crystal, symmetry, case, theory, remark, result
monoclinic Nb2P4O15, P2_1, interstitial Li, r²SCAN with HSE06 band edges, -, transition level above valence band (+1/0) 4.39 eV; transition level below conduction band (+1/0) 0.95 eV
La2CoFeO6, R-3, "(10-14) surface, ending in 2 O over La2CoFeO2, from the bulk band edges", r²SCAN+U, -, ionization potential 6.07 eV
monoclinic BaGe2F6, C2/c, "(11-1) facet, outermost layer F, subsurface Ge (out of GeF), F (out of GeF), F and Ge, from the bulk band edges", r2SCAN meta-GGA, -, ionization potential 7.08 eV
cubic InAl3P4, P-43m, P self-interstitial, r²SCAN with HSE06 band edges, further charges may be stable, zero phonon line (hole capture at charge -1) 1.56 eV; relaxation energy (hole capture at charge -1) 0.25 eV; mean phonon energy (hole capture at charge -1) 41 meV; lower bound on the Huang Rhys factor (hole capture at charge -1) 6.0; classical barrier to nonradiative capture (hole capture at charge -1) 1.75 eV; emission peak if radiative (hole capture at charge -1) 1.31 eV